First-principles data

K3TaI2Cl6 (C2/m, #12) by r2SCAN+rVV10 → mean Bader charge on potassium atoms 0.86 e, mean Bader charge on tantalum atoms 2.62 e, mean Bader charge on iodine atoms -0.79 e, mean Bader charge on chlorine atoms -0.60 e
ScPdSb (P63mc, #186) by r²SCAN → mean Bader charge on scandium atoms 1.60 e, mean Bader charge on palladium atoms -0.98 e, mean Bader charge on antimony atoms -0.62 e
Cr3Ga4 (C2/m) by r²SCAN → mean Bader charge on chromium atoms 0.41 e, mean Bader charge on gallium atoms -0.31 e
Pt2TiAl (I4/mmm) by r²SCAN → mean Bader charge on platinum atoms -1.72 e, mean Bader charge on titanium atoms 1.58 e, mean Bader charge on aluminum atoms 1.87 e
Ba2GaZrTe5 (Cmc21) by r2SCAN+rVV10 → mean Bader charge on barium atoms 1.40 e, mean Bader charge on gallium atoms 0.60 e, mean Bader charge on zirconium atoms 1.71 e, mean Bader charge on tellurium atoms -1.02 e
La6Ni2Pd (Immm, #71) by r²SCAN → mean Bader charge on lanthanum atoms 0.80 e, mean Bader charge on nickel atoms -1.43 e, mean Bader charge on palladium atoms -1.93 e
CsPaV2O8 (P-3m1, #164) by r²SCAN → mean Bader charge on cesium atoms 0.92 e, mean Bader charge on protactinium atoms 3.09 e, mean Bader charge on vanadium atoms 2.27 e, mean Bader charge on oxygen atoms -1.07 e
double perovskite Sr2NiUO6 by r2SCAN+U → mean Bader charge on strontium atoms 1.63 e, mean Bader charge on nickel atoms 1.36 e, mean Bader charge on uranium atoms 2.90 e, mean Bader charge on oxygen atoms -1.25 e
CsSnSe3 (P-1, #2) by r2SCAN+rVV10 → mean Bader charge on cesium atoms 0.81 e, mean Bader charge on tin atoms 1.32 e, mean Bader charge on selenium atoms -0.71 e
Ra2ThTiO6 (Fm-3m, #225) by r²SCAN → mean Bader charge on radium atoms 1.61 e, mean Bader charge on thorium atoms 2.64 e, mean Bader charge on titanium atoms 2.36 e, mean Bader charge on oxygen atoms -1.37 e
Ca3Rh2H12 (P-3m1, #164) by r²SCAN → mean Bader charge on calcium atoms 1.56 e, mean Bader charge on rhodium atoms 0.00 e, mean Bader charge on hydrogen atoms -0.39 e
Tl2DyInI6 (R3, #146) by r2SCAN+rVV10 → mean Bader charge on thallium atoms 0.63 e, mean Bader charge on dysprosium atoms 1.89 e, mean Bader charge on indium atoms 0.66 e, mean Bader charge on iodine atoms -0.64 e